DFT results

Within PBEsol on r2SCAN geometries, Ir diffusion by exchange with a vacancy in NiSi2 [Fm-3m, #225] (Ir substituting for Si together with an Si vacancy as the initial state, whose lowest-energy solute-vacancy complex places Ir on an Ni site) (remark: the same calculation in r2SCAN missed its lab check; may not be converged with the cell's size; an upper bound) is found to have an Ea for diffusion at constant cv of 1.60 eV.